First-principles data

| crystal | space group | case | method | remark | result |
|---|---|---|---|---|---|
| aqueous cleavage of the Si-H bond of Si(OSiH3)3-H (a cluster model of silicon's native oxide) by F⁻ with NH4⁺ | - | extra explicit H2O: 3, etchant: 1 mol/L, preassociated, mechanism: associative | ωB97M-V/SMD//B3LYP-D4 | this method missed its lab check; the change with temperature is unreliable; B3LYP-D4 and ωB97M-V disagree, so the saddle may be misplaced | ΔG‡ at 80 °C (maximum rise in G from the reactants or any prior minimum) 89.2 kJ/mol; log10 of the Eyring rate constant per bond (s⁻¹) at 80 °C and 1 M preassociated etchant -0.3 |
| an N vacancy near the interface of pseudomorphic Al0.25Ga0.75N on GaN(0001) | - | 0.9 Å into the GaN from interface 2, the N face, (000-1), of GaN against Al0.25Ga0.75N, at a site bonded to 1 Al + 3 Ga | r2SCAN | one site in one model; one charge is only metastable; the same calculation in HSE06 missed its lab check | thermodynamic charge transition level ε(+3/+1) referenced to the GaN valence band maximum -0.02 eV; thermodynamic charge transition level ε(+2/+1) referenced to the GaN valence band maximum -0.09 eV; thermodynamic charge transition level ε(+1/0) referenced to the GaN valence band maximum 2.52 eV; thermodynamic charge transition level ε(0/-1) referenced to the GaN valence band maximum 2.78 eV |
| La<sub>2</sub>Pd<sub>2</sub>In | P4/mbm, #127 | r2SCAN lattice parameters and atomic positions | HSE06 + Boltzmann transport with a constant mean free path | not checked against measurements | Δρ<sub>⊥</sub>/ρ<sub>0</sub> (orbital, averaged over three axes, Bλ = 100 T·nm) 4.1 %; Δρ<sub>⊥</sub>/ρ<sub>0</sub> (orbital, averaged over three axes, Bλ = 1000 T·nm) 81 %; orbital magnetoresistance with field parallel to current (average of three axes, B times mean free path = 100 T nm) 1.6 %; orbital magnetoresistance with field parallel to current (average of three axes, B times mean free path = 1000 T nm) 24 % |
| O at an interstitial site in amorphous In-Ga-Zn oxide (In:Ga:Zn = 1:1:2 at. ratio) | - | peroxo site, q = 0 geometry: d(O–Ga) = 1.89 and 1.97 Å, d(O′–Zn) = 2.10 Å, d(O′–In) = 2.14 Å | HSE06 (relaxed in HSE06) | a learned potential made the glass; not checked against measurements, and a related check on crystals missed; the RPA puts such levels lower in energy; one site in one model; includes a lasting rearrangement of the glass | E<sub>CBM</sub> - E(0/2−) 1.12 eV |
| decomposition of the RhI adsorbate to Rh and I adatoms on rhodium (111) | - | - | r2SCAN+rVV10//rev-vdW-DF2 | this method puts whole depositions too far uphill; the slab's lower magnetic state isn't used | reaction energy with each species adsorbed separately 0.03 eV |
| amorphous oxide with a metal composition of In:Ga:Zn = 1:4:1 | - | O atom (bonded to 2 In and 1 Ga; 3.99 Å from the defect) at an O vacancy holding one H (charge -1; as H on metal; the missing O was bonded to 1 In and 2 Ga; nearest metals Ga at 1.4 Å, In at 1.9 Å, Ga at 2.1 Å, In at 3.4 Å and Ga at 3.5 Å) | r2SCAN | such values missed their lab check; a learned potential made the glass; metals trap two of the electrons, and in HSE06 such forms are almost never as stable as charge +1 | ¹⁷O quadrupolar coupling constant C_Q 4.52 MHz; η<sub>Q</sub> 0.73 |
| the reaction CHCHCHCHCH* + O* → CHCHCHCHC* + OH* on Co(0001) | - | - | rev-vdW-DF2 | this method missed its lab check | activation barrier with respect to the separately adsorbed reactants 1.11 eV |
| amorphous oxide with a metal composition of In:Ga:Zn = 4:2:3 | - | O atom (bonded to 1 In, 1 Ga and 1 Zn; 2.22 Å from the defect) at interstitial H (charge +1; as a hydroxyl; nearest metals In at 2.6 Å, In at 2.7 Å, Zn at 2.9 Å, In at 3.2 Å and In at 3.3 Å) | r2SCAN | such values missed their lab check; a learned potential made the glass; the sign means little, as η is near 1 | ¹⁷O quadrupolar coupling constant C_Q 3.68 MHz; η<sub>Q</sub> 0.99 |
| an extra Sn atom in amorphous Si3N4 | - | charge +4, Fermi level at mid-gap, mean over cells' lowest sites | r2SCAN+rVV10 on r2SCAN geometries | not checked against measurements; a learned potential made the glass; charge or spin leaves the guest in some cells; an electronic state is unsure; the guest binds to a flaw of the glass in some cells | solution energy referenced to bulk Sn 6.65 eV; solution energy referenced to the isolated Sn atom 3.26 eV |
| dissociative ionization channel Zn(allyl)(g) + e⁻ → Zn⁺(g) + allyl(g) + 2 e⁻ | - | - | CCSD(T)//ωB97X-D3(BJ) | not checked against measurements | minimum energy thermochemically required for the reaction at 0 K 9.53 eV |
| the aqueous equilibrium [Hf(C6H5O7)(OH)(H2O)3] ⇌ [Hf(C6H5O7)(OH)2(H2O)2]⁻ + H⁺ | - | ligand, in any protonation state: citrate | PBE0-D3(BJ)/SMD//B3LYP-D4 with no outer waters and a literature proton hydration energy | the same calculation in ωB97M-V/SMD missed its lab check; the method's mean absolute error on like measurements is 4.1 log units | acidity constant pK_a at 25 °C 4.6 |
| dissociative electron capture by gaseous GaH<sub>3</sub>(NH<sub>3</sub>) to form atomic hydrogen and GaH<sub>2</sub>(NH<sub>3</sub>)⁻ (a loose cluster of fragments) | - | - | B2GP-PLYP-D3(BJ)//ωB97X-D3(BJ) | not checked against measurements | minimum energy thermochemically required for the reaction at 0 K 2.87 eV |
| Ta<sub>2</sub>AlC MAX phase | P6<sub>3</sub>/mmc, #194 | r2SCAN lattice parameters and atomic positions | r2SCAN with spin–orbit coupling + Boltzmann transport with a constant relaxation time | the same calculation in r2SCAN missed its lab check on Hall coefficients for a constant mean free path; so anisotropic that a polycrystal's value can lie far from the mean | ordinary Hall coefficient R<sub>0</sub> at 295 K in a weak field parallel to a (negative for electron-like carriers) -4.05 ×10⁻¹⁰ m³/C; low-field ordinary R<sub>H</sub> (295 K, H ∥ c) -0.263 ×10⁻¹⁰ m³/C; ordinary Hall coefficient R<sub>0</sub> in the weak-field limit at 295 K, averaged over directions (negative for electron-like carriers) -2.79 ×10⁻¹⁰ m³/C |
| magnesia | Fm-3m, #225 | cleavage along the (311) plane, cut with steps, periodic cell with sides 5.14 and 5.93 Å and included angle 107° | r2SCAN | not checked against measurements; may depend on the slab's thickness | ideal work of separation to form two relaxed surfaces in the most favorable configuration found with r2SCAN 4.62 J/m2 |
| breaking of the In-O bond in [In(OH)<sub>3</sub>-OSi(OH)<sub>3</sub>]⁻ (a model cluster for indium silicate) by HCl in aqueous solution | - | 3 additional explicit water molecules, 1 M preassociated etchant, incoming ligand binds to the metal first | ωB97M-V/SMD//B3LYP-D4 | this method missed its lab check; includes the metal's uptake of water; the metal may hold too few waters; forms with a further bridge, which can be much lower, were left out | E<sub>el</sub>(reactant complex) − E<sub>el</sub>(separated reactants) -129.1 kJ/mol; ΔE<sub>elec</sub> of TS1 (In-Cl formation) vs. separated reactants -122.5 kJ/mol; electronic energy of the first intermediate (bond intact, new non-water ligand on the metal) relative to the separated reactants -149.4 kJ/mol; electronic energy of TS2 (2 H transfers) relative to the separated reactants -104.6 kJ/mol; electronic energy of the second intermediate (bond intact, new non-water ligand on the metal) relative to separated reactants -130.5 kJ/mol; ΔE(TS3, In–O cleavage) relative to isolated reactants -124.6 kJ/mol |
| interstitially incorporated Ru in amorphous Si<sub>2</sub>N<sub>2</sub>O | - | net charge +3, mean of per-cell minimum-energy sites | r2SCAN | this method missed its lab check; a learned potential made the glass; the guest binds to a flaw of the glass in some cells | distance from Ru to its nearest neighbor 2.03 Å |
| ion-pair process e⁻ + Mo(C<sub>6</sub>H<sub>6</sub>)<sub>2</sub> → [Mo(C<sub>6</sub>H<sub>6</sub>)]⁻ + [C<sub>6</sub>H<sub>6</sub>]⁺ + e⁻ (gas phase) | - | - | PBE0-D3(BJ)//ωB97X-D3(BJ) | not checked against measurements | minimum energy thermochemically required for the reaction at 0 K 12.02 eV |
| gas-phase dissociation Ti(SiH3)(OMe)3 → Ti(SiH3)(OMe)2 + OCH3 | - | - | B2GP-PLYP-D3(BJ)//ωB97X-D3(BJ) | not checked against measurements | 0 K bond dissociation energy 4.55 eV |
| Ruddlesden-Popper Sr2ZrO4 | - | (001) film at +2% biaxial strain, space group P42/ncm, the ideal Ruddlesden-Popper cell's axes a ≤ b, single domain at 0 K and fixed strain | r2SCAN+rVV10 with PBEsol's Born charges and ε∞ | not checked against measurements | effective out-of-plane k value over ±1 MV/cm 13.6; induced out-of-plane polarisation at a field of 1 MV/cm 1.11 μC/cm²; energy stored per unit volume at a through-thickness field of 1 MV/cm 0.56 J/cm³ |
| sphalerite-type Al<sub>0.67</sub>Sc<sub>0.33</sub>N with La occupying 4.17% of the cation sublattice | - | fully relaxed Al<sub>30</sub>Sc<sub>16</sub>La<sub>2</sub>N<sub>48</sub> supercell, one special quasi-random structure | r2SCAN | the same calculation in HSE06 missed its lab check | calculated E<sub>g</sub> (counting any defect levels) 2.8 eV |
| bare (0001) surface of α-Al<sub>2</sub>O<sub>3</sub> | - | ordered monolayer of the alcohol C18H38O (R-OH → RO* + H*, R = octadecyl, H* on a surface anion), surface density 5.11 molecules per nm², 1 in each cell | BEEF-vdW on rev-vdW-DF2 geometries | not checked against measurements | SAM formation energy per molecule vs the unfunctionalized surface and gas-phase precursor (negative if exothermic) -2.47 eV |
| P at the coincidence interface of Mo(110) with N-terminated TiN(111) | - | substituting on the most open Mo site, one solute atom per 0.98 nm², matched at 14:13 surface cells, rotated by 0.8°, TiN strained by 0.2% and -2.7% | r2SCAN | not checked against measurements; an idealized interface, with no sites tried inside the TiN | ΔE<sub>seg</sub> (bulk Mo substitutional reference, negative = exothermic segregation) -0.42 eV |
| bare (0001) face of ruthenium | - | (cyclopentadienyl)tris(dimethylamido)hafnium adsorbed on a full inhibitor layer of hexanethiol (bound by HexSH → C6H13S* + ½ H2; 5.7 per nm²), less one molecule per cell,, 1.57 nm² supercell | transition-state theory on rev-vdW-DF2//r2SCAN+rVV10 | not checked against measurements; with estimated vibrations | log10 of the molecular desorption rate constant in s⁻¹ at 150 °C 12.7 |
| wurtzite ZnO | P63mc | Cu on Zn's site next to interstitial H, charge 0, Cs symmetry, local vibrational mode: the 4th highest of 4, mostly of atoms other than the defect's H, in a phonon gap | r2SCAN | - | fractional contribution to the kinetic energy of the mode from one oxygen atom located 0.99 Å from the defect hydrogen 0.66; fractional contribution to the mode kinetic energy from a Zn atom in the neighbourhood of the defect 0.11; fraction of the mode's kinetic energy localized on the defect's H atom 0.06; fractional contribution to the mode kinetic energy from an O atom in the neighbourhood of the defect 0.03; fraction of the mode's kinetic energy on a Cu atom 1.94 Å from the defect's H atom 0.02 |
| Si(100)-(2×1):F with one F on each dimer atom | - | etch step (*Si)2(*SiF)GeF + F(g) → (*Si)2GeF2 + *SiF• (F• breaking the Ge-Si dimer bond, from the Ge side; Ge in place of the reacting Si atom), 1.18 nm² surface cell | r2SCAN+rVV10 | not checked against measurements | reaction energy ΔE<sub>r</sub> from the isolated reactants to the product -3.23 eV |
| melt-quenched amorphous InGaZnO<sub>4</sub> (quench rate 270 K/ps) | - | O atom (bonded to 2 In and 1 Ga; 3.50 Å from the defect) at interstitial H (charge -1; as a hydroxyl; nearest metals Zn at 2.5 Å, In at 2.7 Å, Ga at 2.9 Å, In at 3.0 Å and In at 3.0 Å) | LAK on r2SCAN geometries | such values missed their lab check; a learned potential made the glass; it may ionize in a larger cell; metals trap two of the electrons, and in HSE06 such forms are almost never as stable as charge +1 | ¹⁷O quadrupolar coupling constant C_Q 2.42 MHz |
| a regular O atom near the interface of amorphous Al2O3 on amorphous InGa3Zn2O8 | - | 0.3 Å into the amorphous InGa3Zn2O8 from interface 1, total charge +1, reaction: O-H → H on another O, sought towards the channel's middle | r2SCAN + harmonic transition-state theory | one path at one site in one model; only H's modes are counted; no tunnelling; not checked against measurements | k<sub>H</sub>/k<sub>D</sub> for the forward reaction at 125 °C 3.5; k<sub>H</sub>/k<sub>D</sub> for the forward reaction at 400 °C 2.3; reverse-rate isotope ratio, H over D, at T = 125 °C 3.5; reverse-rate isotope ratio, H over D, at T = 400 °C 2.3 |
| gaseous RuCp2 | - | - | ωB97X-D3(BJ) | - | electric dipole moment 0.00 D |
| N on O's site in amorphous In-Ga oxide (In:Ga = 3:1) | - | at an O site originally bonded to Ga at 1.85 Å, In at 2.17 Å, In at 2.31 Å, In at 2.32 Å, Fermi level at the conduction band minimum, against ½N2 and ½O2 | r2SCAN | a learned potential made the glass; not checked against measurements, and a related check on crystals missed; a single hole may be bound too weakly; one site in one model; includes a lasting rearrangement of the glass | formation energy in charge state 0 4.62 eV |
| thermal ALD of MoSi<sub>2</sub> on Si-terminated tetragonal MoSi<sub>2</sub>(112) using Mo(PF<sub>3</sub>)<sub>6</sub> and then Si<sub>2</sub>H<sub>6</sub> | - | doses: 10 Pa for 2 s then 100 Pa for 10 s, with 5 s purges | a mean-field microkinetic model on RPBE//rev-vdW-DF2 (worse than guessing on published processes) | this model missed its lab check; saturation is unsure, as dense layers rebuild the surface; no growth of MoSi2; that may be false, as this functional puts deposition too far uphill | net Mo atom uptake per ALD cycle at 100 °C 0.00 atoms/nm²; net Si atom uptake per ALD cycle at 100 °C 0.00 atoms/nm²; net Mo atom uptake per ALD cycle at 200 °C 0.00 atoms/nm²; net Si atom uptake per ALD cycle at 200 °C 0.00 atoms/nm²; net Mo atom uptake per ALD cycle at 300 °C 0.00 atoms/nm²; net Si atom uptake per ALD cycle at 300 °C 0.00 atoms/nm² |
| gas-phase reaction Rh(iPr-amd)(cod) + H2 → RhH(cod) + HiPr-amd | - | cod: 1,5-cyclooctadiene, iPr-amd: N,N'-diisopropylacetamidinato | transition-state theory on ωB97M(2)//PBE0-D3(BJ) | not checked against measurements; the saddle lies below the separated products; oxidative addition wasn't searched | log10 of the pseudo-first-order rate coefficient (s⁻¹) at 200 °C under 100 Pa of the co-reactant -5.8; log10 of the pseudo-first-order rate coefficient (s⁻¹) at 300 °C under 100 Pa of the co-reactant -3.6; log10 of the pseudo-first-order rate coefficient (s⁻¹) at 400 °C under 100 Pa of the co-reactant -2.6 |
| Zn(C<sub>5</sub>H<sub>14</sub>N<sub>2</sub>)Cl<sub>2</sub>(cr) (SMILES code CN(C)CCCN for C<sub>5</sub>H<sub>14</sub>N<sub>2</sub>) | - | molecular solid, P21/c, 8 f.u. per primitive cell | r2SCAN-D4//rev-vdW-DF2 | the same calculation in rev-vdW-DF2 missed its lab check on differences between like compounds | static sublimation energy without vibrational contributions 143.2 kJ/mol; sublimation enthalpy at 298 K, estimated as the static lattice energy magnitude minus 2RT 138.3 kJ/mol; D4 dispersion correction to the static sublimation energy 46.0 kJ/mol |